Al2Ga5As5Sb2 [R3m], uniaxial [0001] strain of +4.5% by SG4 => calculated bandgap energy 0.00 eV